Calculated properties

According to G0W0@ωB97X-D3(BJ)//ωB97X-D3(BJ), gaseous BO2 (name: boron dioxide) (remark: not checked against measurements) has a BE of occupied level 1 (levels counted from the highest, degeneracies grouped) of 13.2 eV, a BE of occupied level 2 (levels counted from the highest, degeneracies grouped) of 13.7 eV, a BE of occupied level 3 (levels counted from the highest, degeneracies grouped) of 13.9 eV, a BE of occupied level 4 (levels counted from the highest, degeneracies grouped) of 14.7 eV, a BE of occupied level 5 (levels counted from the highest, degeneracies grouped) of 15.3 eV and a BE of occupied level 6 (levels counted from the highest, degeneracies grouped) of 15.7 eV.